[GGA-PBEsol] YMnFeSi2 (space group I-4m2, No. 119), (100)-oriented surface, 7.7 Å thick: work function Φ = 4.2 eV
[GGA-PBEsol] Hf5NbRu4 (space group P4/mmm, No. 123), (101)-oriented surface, 12.6 Å thick: work function Φ = 3.9 eV
[HSE] In2AlAs3 (space group C2221), (110) surface, 16.9 Å film: E_vac − E_CBM = 3.6 eV
[BEEF-vdW] Nb6RuAu (space group Pm-3, No. 200), neutral Ru-site vacancy, 32-atom supercell, elemental reference states (remark: doubtful: it includes the strain energy of another functional's geometry): formation enthalpy = 4.3 eV
[r2SCAN+D3(BJ)-ATM] MgTiGa2 (space group P4/mmm, No. 123), Sn dopant on a Mg site, site fraction 1/8 (remark: doubtful: it includes the strain energy of another functional's geometry): substitutional energy = 1.0 eV
[GGA-PBEsol] CmPd3 (space group Pm-3m, No. 221) (remark: not the ground state): mean atomic volume = 17 Å³ per atom
[GGA-PBEsol] Ag2AlTe3 (space group Cc, No. 9), (010)-oriented surface, 13.3 Å thick: theoretical energy gap = 0.0 eV
[LDA] TaRh2Al (space group P4/mmm, No. 123) (remark: doubtful: it includes the strain energy of another functional's geometry): formation energy per atom = -0.8 eV/atom
[rVV10] HfTaSe2Te2 (space group P-1, No. 2) (remark: doubtful: it relaxed to a cell whose proportions differ from the given one's by over 8%): density of states within about 0.4 eV of the Fermi energy = 0.500 states/eV per atom
[GGA-PBEsol] Ta3WO6 (space group R3, No. 146), Ti dopant on a Ta site (site 3 of 3), site fraction 1/12: substitutional energy = -1.9 eV
[HSE] Cu6ZnGa (space group P-6m2), Au substituting for Cu (site 1 of 2), 1 in 18: density of states within about 0.4 eV of the Fermi energy = 0.235 states/eV per atom
[HLE16] K3Cl2I (space group P-3m1, No. 164), (11-20)-oriented surface, 11.4 Å thick: E_vac − E_CBM = 1.6 eV